First-principles data

monoclinic bismuth monobromide [C2/m, #12] | HSE | theoretical smallest valence-to-conduction band separation at the same k-point: 1.23 eV
hexagonal V2BeB6 (vanadium beryllium boride) [P6/mmm, #191] | r²SCAN | magnetization M: 0.00 μB per atom